Calculated properties

formula	symmetry	theory	result
Mg3Cu4Ge2	P-62m	r²SCAN	interband ε2 at 3 eV 14; interband ε2 at 5 eV 5.7
monoclinic CrGaBiO₅	C2/c	HSE06	calculated electronic band gap 0.78 eV